{"formula": "LaCoSi", "sg": "P4/nmm", "xc": "GGA-PBEsol", "V/N [Å³ per atom]": 19.1}